1. trigonal intermetallic Ba₅Sr₂Au₂ (P3̄m1, trigonal), (112̄0) slab, slab thickness = 4.5 Å: r2SCAN γ_surf 0.41 J/m^2